Calculated properties

| Compound | Symmetry | Method | Theoretical Eg [eV] |
|---|---|---|---|
| Ga2Zn2VZrHf2 | C222, #21 | SOGGA | 0.00 |